We ran RPBE on r2SCAN geometries on the recoil ejection of Si from the surface of α-cristobalite SiO2(101) with 4.9 Si-H per nm² (kick along the outward normal to the Si atom, which has 4 Si-O bonds to the surface and lies 2.36 Å below the highest atom, 1.63 nm² cell at 0 K) (remark: not checked against measurements) and found that its frozen-atom removal energy (to take neutral Si far away with every atom frozen) is 19.97 eV.
When the recoil ejection of Cl from the surface of clean Ge(100)-p(2×2) buckled-dimer surface after addition of 1.6 Cl atoms per nm² (chlorine at the very top of the slab, attached through 1 Cl–Ge bond, recoiling perpendicularly outward, 0 K, 1.28 nm² cell) is calculated with r2SCAN+rVV10 on r2SCAN geometries (remark: the same calculation in r2SCAN missed its lab check on differences between elements' cohesive energies), the frozen-atom removal energy (to take neutral Cl far away with every atom frozen) is 3.70 eV.
We ran r2SCAN+rVV10 on r2SCAN geometries on the recoil ejection of Hf from the surface of reconstructed bare monoclinic HfO₂(001) with O then replaced by S at 2.8 per nm² (0 K, 1.06 nm² cell, Hf kicked outward along the normal, 4 Hf-O and 2 Hf-S bonds to the surface, 1.16 Å below the topmost atom) (remark: not checked against measurements) and found that its frozen-atom removal energy (to take neutral Hf far away with every atom frozen) is 22.22 eV.
We ran r2SCAN+rVV10 on r2SCAN geometries on the recoil ejection of SiI from the surface of (111)-oriented Si slab terminated with one H per top atom and then given 2.6 I-for-H substitutions per nm² (surface-normal impulse toward the vacuum on all of SiI, linked to the slab by 3 Si–Si bonds, its Si located 2.48 Å below the uppermost atom, 1.15 nm² cell at 0 K) (remark: the same calculation in r2SCAN missed its lab check on differences between elements' cohesive energies) and found that its frozen-atom removal energy (to take neutral SiI far away with every atom frozen) is 6.62 eV.
When the recoil ejection of Cl from the surface of rearranged form of amorphous InGaZnO4 with OH, then modified (added HCl: 0.9 per nm²) (kick along the outward normal to the Cl atom, which has 1 Cl-In bond to the surface and is outermost, 1.16 nm² cell at 0 K) is calculated with HSE06 on r2SCAN geometries (remark: not checked against measurements; a learned potential made the glass), the frozen-atom removal energy (to take neutral Cl far away with every atom frozen) is 4.22 eV.
We ran RPBE on r2SCAN geometries on the recoil ejection of TiO3 from the surface of TiN(100) in which 8.4 N per nm² have been replaced by O, from an initially bare slab (kick along the outward normal to the entire TiO₃ group with the ligands it shares with neighbours, 2 Ti–N and 12 O–Ti surface bonds, Ti 0.36 Å beneath the top atom, cell area 0.71 nm², 0 K) (remark: not checked against measurements) and found that its frozen-atom removal energy (to take neutral TiO3 far away with every atom frozen) is 17.98 eV.